Simulation summary

According to AM05, SrSe3 [P-42_1m] (remark: doubtful) has a hole mass (harmonic mean over directions) of 2.365 m_e.
At the PET-MAD-S 1.6 (machine-learned potential) level, a neutral Be-on-B antisite (BeB) (site 3 of 3) in BeB2C2 [Pmmn] (40-atom cell, from the pure elements) shows a defect formation energy of 2.62 eV.
At the DFT (r2SCAN) level, Cd2MgZnSTe3 [Cm] shows an energy of formation of -0.71 eV per atom.
At the hybrid DFT (HSE06) level, Pb6S3Se2Te [P-3m1] shows a theoretical widest gap near the Fermi level of 0.794 eV and a theoretical gap between filled and empty levels of 0.794 eV.
At the hybrid DFT (HSE06) level, ZrO2 [C2/m] shows a lattice constant a of 6.146 Å, a lattice constant b of 8.889 Å and a lattice constant c of 5.728 Å.
According to MACE-MPA-0 (machine-learned potential), a (010)-oriented Ca3Sc2HfAs6 surface [C2/m] (11.8 Å film) has a surface energy of 0.77 J/m².
At the DFT (PBEsol) level, a (110)-oriented Heusler MnRh2Al surface (4.2 Å film) shows a density of states within about 0.2 eV of the Fermi level of 0.960 states/eV per atom and a largest spin moment on one atom of 3.695 μB.
At the hybrid DFT (HSE06) level, a (110)-oriented Ti3Cu2Al4 surface [C2/m] (11.2 Å film) (remark: doubtful: it includes the strain energy of another functional's geometry) shows a surface energy of 2.02 J/m².
According to vdW-DF3-opt2, the (110) surface of Pt2Pd3Cu [P4/mmm] (5.8 Å film) (remark: doubtful: it includes the strain energy of another functional's geometry) has a surface energy of 2.04 J/m².
According to DFT (r2SCAN), a (10-10)-oriented Sc3FeGa3Sn2 surface [P-62m] (12.0 Å film) has a mean distance to the nearest neighbour of 2.589 Å, a distance between the film's outermost nuclei of 10.39 Å and a shortest distance between two atoms of 2.410 Å.
According to DFT (PBEsol), V substituting for W in WRuB4 [P-6m2] (1 in 4) has a density of states within about 0.4 eV of the Fermi level of 0.332 states/eV per atom.
At the PET-MAD-S 1.6 (machine-learned potential) level, K3F2Br [Immm] shows a volume of 25.3 Å³ per atom.
At the r²SCAN+rVV10 level, a neutral Si-site vacancy (VSi) (next to 3 Ge, 2 Mo, 2 Si and 3 W) in W2MoGe3Si3 [Cm] (27-atom cell, from the pure elements) (remark: doubtful: it includes the strain energy of another functional's geometry) shows a defect formation energy of 2.45 eV.
According to DFT (r2SCAN), In5GaP6 [C2] has a lattice constant a of 13.03 Å, a lattice constant b of 5.828 Å and a lattice constant c of 8.248 Å.
At the PBEsol+D3(BJ) level, a neutral Zn-site vacancy (VZn) (site 6 of 6) in Zn6S3Se2Te [P3m1] (36-atom cell) shows a theoretical widest gap near the Fermi level of 1.196 eV and a theoretical gap between filled and empty levels of 0.000 eV.
According to DFT (PBEsol), LaBiTe [Pnma] has a theoretical gap between filled and empty levels of 0.041 eV.